DFT results

According to HISS, N on O's site in amorphous InGaZnO4 (at an O site originally bonded to In at 2.05 Å, In at 2.06 Å, In at 2.12 Å, Fermi level at the conduction band minimum, against ½N2 and ½O2) (remark: a learned potential made the glass; not checked against measurements, and a related check on crystals missed; a single hole may be bound too weakly; one site in one model) has a formation energy in charge state 0 of 4.67 eV. At the r2SCAN+rVV10 level, polar orthorhombic Hf0.5Zr0.5O2 (space group 29) with cation-site Al at 6.25% and compensating O vacancies on 1.56% of the O sublattice (-1% biaxially strained (111) film, disorder represented by a single Hf15Zr15Al2O63 SQS, concerted polarization flip along the tetragonal pathway) (remark: not checked against measurements; the tetragonal structure is distorted) shows an energy barrier to polarisation reversal, ΔEb of 42.1 meV per formula unit, an energy of the switched state referenced to the as-built state, dopants staying on the same sites of 36.4 meV per formula unit, a c-axis spontaneous polarization, half the polarization change on switching of 43.2 μC cm⁻² and an out-of-plane spontaneous polarisation of 25.6 μC cm⁻². According to PBE0-D3(BJ), the gas-phase reaction SiMe3(tBu) → SiHMe3 + Me2C=CH2 (remark: not checked against measurements) has an enthalpy of activation, ΔH‡, at T = 298 K for one step of 365.4 kJ/mol and a ΔS‡ (298 K, 1 bar), one step of 9 J/(mol K). At the DFT-HSE06 level, V_O in theta-Al2O3 (charge +1, spin 1/2, on the O site with 3 Al at a mean 1.83 Å, about Cs symmetry, nucleus: O with 4 Al at 1.84 to 1.99 Å, 4.19 Å from the atom with the most spin) (remark: this charge is never the stable one) shows a ¹⁷O Fermi contact term of -22.6 MHz, an anisotropic ¹⁷O hyperfine coupling constant b (A∥ = a + 2b) of -3.25 MHz, a ¹⁷O quadrupolar coupling constant CQ of -1.80 MHz, a ηQ of 0.83, a local spin population from Voronoi analysis of 0.025 electrons and a s contribution to the site's PAW-sphere spin magnetisation of 0.003 electrons. According to transition-state theory on HSE06-D3(BJ)//r2SCAN+rVV10, the reaction N-AlMe(OiPr)* + N → N-Al(OiPr)(CH2)* + NH (hydrogen abstraction by a radical; following N-H* + AlMe2(OiPr) → N-AlMe(OiPr)* + CH4; the grafted Al is bonded to one N and one NH2 of the surface) on AlN(10-10) slab whose top Al atoms each carry one NH2 and whose top N atoms each carry one H (simulation cell of area 0.93 nm²) (remark: not checked against measurements; the products lie above the transition state) has a log10 reaction rate (s⁻¹ per free site, from the gas, 1 Torr, 100 °C) of -2.4, a log10 reaction rate (s⁻¹ per free site, from the gas, 1 Torr, 200 °C) of -0.9, a log10 reaction rate (s⁻¹ per free site, from the gas, 1 Torr, 300 °C) of 0.1, a log10 reaction rate (s⁻¹ per free site, from the gas, 1 Torr, 400 °C) of 0.8 and a log10 of the rate constant (s⁻¹) for reaction from the adsorbed state at 100 °C of 4.0. According to DFT-HSE06, fluorite-type PtIn2 (remark: not checked against measurements) has a G/A (ballistic) across (001) of 0.806 ×10¹⁵ S/m², a G/A (ballistic) across (110) of 0.772 ×10¹⁵ S/m², a G/A (ballistic) across (111) of 0.812 ×10¹⁵ S/m² and an average Sharvin conductance per unit area over all plane orientations of 0.796 ×10¹⁵ S/m². According to DFT-PBEsol, monolayer NbOCl2 in the NbOI2 structure (at +2% strain along the halogen-bridged axis with the other axis held, in a form with the cell's two metals shifted opposite ways, on the polar form's lattice) (remark: not checked against measurements) has an energy relative to the polar phase of 6.69 meV per 8-atom cell. According to rev-vdW-DF2, Ni(acac)2 adsorbed on Si-terminated NiSi2(111) (acac: acetylacetonate) (remark: this method missed its lab check on binding energies) has a free energy of adsorption with harmonic vibrational contributions at 200 °C and 10 Pa of -0.38 eV, a free energy of adsorption with harmonic vibrational contributions at 300 °C and 10 Pa of -0.08 eV and a free energy of adsorption with harmonic vibrational contributions at 400 °C and 10 Pa of 0.21 eV. At the transition-state theory on rev-vdW-DF2//r2SCAN+rVV10 level, the reaction [C6H6N]* + Hf(OtBu)4 → OtBu* + [C6H6N]Hf(OtBu)3 (Hf(OtBu)4 = tetrakis(tert-butoxo)hafnium) at a full inhibitor layer of aniline (bound by aniline → C6H6N* + ½ H2; 5.4 per nm²) on bare Cu(111) surface (1.48 nm² slab cell, gas phase at 10 Pa) (remark: not checked against measurements; a surface atom is drawn up, over an unknown barrier; an inhibitor lifts off the surface, over an unknown barrier; an unconfirmed saddle; with estimated vibrations) shows an Arrhenius parameter Ea for the rate constant from the adsorbed state at 250 °C of 1.96 eV, a log10 of the surface reaction rate constant relative to the adsorbed state, k in s⁻¹, T = 250 °C of -7.3, a log10 of the backward rate constant (s⁻¹) at 250 °C of 7.2 and a log10 of the probability of reaction per gas-surface collision at 250 °C of -23.3. At the PBE0-D3(BJ)/SMD//B3LYP-D4 level, the aqueous H2O2 + Ge(OH)3(OGeF2(OH)) reaction that gives GeF2(OH)(OOH) + Ge(OH)4 (solutes in molecular (undissociated) form, 1 M in pure water, implicit solvation only) (remark: checked against only a few measurements) shows a Gibbs free energy change for the reaction at 25 °C of 25.5 kJ/mol. According to scalar-relativistic CCSD(T), an isolated He⁰–Ti⁰ atom pair (lowest state found, referenced to the free atoms) (remark: not checked against measurements) has an E_int at R = 1.2 Å of 6.005 eV, an E_int at R = 1.3 Å of 3.951 eV, an E_int at R = 1.4 Å of 2.664 eV, an E_int at R = 1.5 Å of 1.872 eV, an E_int at R = 1.6 Å of 1.389 eV and an E_int at R = 1.8 Å of 0.910 eV. According to HSE06 (partly with r2SCAN force constants) + T-matrix and Boltzmann transport, Hf_In in zinc-blende InAs (1×10²⁰ cm⁻³ of defects in the +1 charge state, neglecting phonon-carrier scattering) (remark: the same calculation in r2SCAN missed its lab check on dopants that give free carriers) has a κL (300 K, defect mass perturbation only) of 21.6 W/m-K. At the transition-state theory on r2SCAN+rVV10 level, the reaction [C6H4N3]* + HfCl4 → Cl* + [C6H4N3]HfCl3 at a full inhibitor layer of benzotriazole (bound by benzotriazole + NH2* → C6H4N3* + NH3; 3.4 per nm²), less one molecule per cell, on a-Si3N4 with 4.3 NH2/nm² and 4.3 NH/nm² (1.16 nm² slab cell, gas phase at 10 Pa) (remark: not checked against measurements; an unconfirmed saddle; its edge-sharing tetrahedra may be unusually reactive; one patch of a glass that a learned potential made; the slab has a lower form; with estimated vibrations) shows an Arrhenius parameter Ea for the rate constant from the adsorbed state at 250 °C of 0.79 eV, a log₁₀ of the Arrhenius prefactor for the surface reaction starting from the adsorbed state, in s⁻¹, at 250 °C of 13.1, a log10 of the surface reaction rate constant relative to the adsorbed state, k in s⁻¹, T = 250 °C of 5.5, a log10 of the backward rate constant (s⁻¹) at 250 °C of 9.3 and a log10 of the probability of reaction per gas-surface collision at 250 °C of -1.2. According to r2SCAN on HSE06 geometries, a vacancy of Ga next to a vacancy of N in wurtzite GaN (space group P63mc) (charge +1, spin 1/2, about C1 symmetry, nucleus: Ga with 4 N at 1.94 to 1.95 Å, 3.5 Å from the atom with the most spin) has an e²qQ/h for ⁶⁹Ga of -2.29 MHz and a local spin population from Voronoi analysis of -0.002 electrons. At the r2SCAN+rVV10 level, rs-AlN with 25 cation% Mg and 12.5 cation% Ta (stress-free, Al30Mg12Ta6N48 SQS supercell, one configuration) shows a CN_eff(Al) of 5.7, a mean bond length at Al sites of 2.047 angstrom, a CN_eff(Ta) of 5.7, a mean bond length at Ta sites of 2.066 angstrom, a CN_eff(Mg) of 5.9 and a mean bond length at Mg sites of 2.140 angstrom. According to r2SCAN-D4//PBE0-D3(BJ), the gas-phase reaction PtI → Pt + I (remark: not checked against measurements; spin-orbit coupling is treated only roughly; a ground state's spin is unsure; the program warned about an electronic state) has a bond dissociation enthalpy at 298 K of 251.4 kJ/mol.